Simulation summary

Ir(111) with 8.8×10¹⁴ F/cm² on its terrace, etch step *IrF5 + *F → IrF6(g) (the Ir is an adatom, and takes F from the terrace), 1.02 nm² cell; rev-vdW-DF2//r2SCAN+rVV10 (remark: not checked against measurements; a lower path may exist; the open-shell product is less sure; the path was followed in a higher electronic state); max_(i<j) (Ej − Ei) along the reaction path, including desorption 2.37 eV
monoclinic hafnium(IV) oxide (space group P21/c), Si–In complex (Si_Hf–In_Hf), charge 0, spin 1/2, about C1 symmetry, nucleus: Si with 5 O at 1.67 to 1.84 Å, part of the defect, 1.73 Å from the atom with the most spin; DD-PBE0 on HSE06 geometries (remark: a lower, rearranged state exists); spin density integrated over the atom's Voronoi cell -0.004 electrons
additional F atom in a-WSi2, in one cell, at the most stable site, with nearby atoms Si 1.68, Si 2.22, Si 2.74 Å away, without zero-point energy; r²SCAN (remark: not checked against measurements; a cell of the glass isn't fully settled; a learned potential made the glass); energy of solution per solute atom at the most favorable site with respect to gas-phase F2 -2.15 eV
non-crystalline SiO2 bearing 4.1 surface OH groups per nm², reaction O-H* + SiMe4 → O-SiMe3* + CH4 (first ligand exchange), 1.45 nm² cell; transition-state theory on HSE06-D3(BJ)//r2SCAN+rVV10 with a ωB97M-V cluster correction (remark: r2SCAN+rVV10 missed its lab check on barriers; one patch of a glass that a learned potential made; the reference surface relaxed to a lower form); log10 k for the surface reaction of the adsorbed reactant (k in s⁻¹, 300 °C) -1.0; log10 k for the surface reaction of the adsorbed reactant (k in s⁻¹, 400 °C) 1.2
gallium mononitride, Sc–Cd complex (Sc_Ga–Cd_Ga), charge -1, atom: N with 2 Ga at 1.88 to 1.89 Å, 1 Sc at 2.01 Å and 1 Cd at 2.18 Å, 2.0 Å from the defect; r2SCAN ΔSCF (remark: such values missed their lab check); ΔBE(N 1s) vs. defect-free bulk -1.32 eV; initial-state term of ΔEB(N 1s) (defective minus perfect crystal) -1.28 eV; final-state term of the N 1s CLS (referenced to the defect-free bulk) -0.04 eV
oxygen vacancy in amorphous SnO2, mean over 16 sites with 3 Sn around the O site; HSE06 (remark: a learned potential made the glass; not checked against measurements; the RPA puts such levels lower in energy; some of its traps are shallow in r2SCAN, and may ionise in a larger cell; at some sites another trap is over 1 eV lower); transition level ε(+2/0) measured down from the CBM -0.88 eV; depth of the ε(+2/0) transition level below the CBM, after any downhill hop at each charge -1.00 eV
H interstitial in amorphous In-Al-Zn-O (In:Al:Zn = 3:1:2), mean over samples; HSE06 (relaxed in HSE06) (remark: a learned potential made the glass; the activation energy is too high, to judge by measurements on In-Ga-Zn oxides); Em (long-range, from the deepest site), q = +1 1.37 eV
Ga_Si near the Si3N4/Al0.25Ga0.75N polar-face interfaces, 2.8 Å into the amorphous Si3N4 from interface 2, the N face, (000-1), of Al0.25Ga0.75N against Si3N4, at a site bonded to 4 N; HSE06 (remark: one site in one model); total spin moment in charge state -2 1 μ_B; shortest bond length of the Ga atom, to N, charge state -2 1.872 Å; Q(Ga) from IAO analysis, charge state -2 0.86 e; Hirshfeld spin population of the most spin-polarized atom, Si, charge state -2 0.40 μ_B
an α-In2Se3-type monolayer of Ga2S2Se (S-Ga-S-Ga-Se from the bottom), the polar form is the one with its fourfold metal below, in the reversed form with its fourfold metal above, on the polar form's lattice; HSE06 on r2SCAN+rVV10 geometries (remark: not checked against measurements); calculated band gap Eg 2.87 eV
α-aluminum(III) oxide, Al-site Pt, charge -3, Pt relaxed off the site; PBEsol; distance r(Pt–O) to the 4th nearest O (counting atoms neighbouring Pt or its site before relaxation) 2.69 Å; stretching constant k(Pt–O) for the 4th nearest O among atoms neighboring Pt or its starting site 2.9 eV/Å²; distance r(Pt–O) to the 5th nearest O (counting atoms neighbouring Pt or its site before relaxation) 2.95 Å; stretching constant k(Pt–O) for the 5th nearest O among atoms neighboring Pt or its starting site 1.1 eV/Å²; distance r(Pt–O) to the 6th nearest O (counting atoms neighbouring Pt or its site before relaxation) 2.96 Å; stretching constant k(Pt–O) for the 6th nearest O among atoms neighboring Pt or its starting site 0.8 eV/Å²
gaseous CHFClI, name: chlorofluoroiodomethane; binary-encounter-Bethe (BEB) theory on G0W0 levels//ωB97X-D3(BJ) (remark: this method missed its lab check); maximum total electron ionization cross section σ_max 11.5 Å²
sinoite (disilicon dinitride oxide), Si-site Cr, charge -1, spin 3/2, about C1 symmetry, nucleus: Si with 1 O at 1.63 Å and 3 N at 1.68 to 1.73 Å, 3.08 Å from the atom with the most spin; PBEsol on HSE06 geometries; spin density integrated over the atom's Voronoi cell 0.010 electrons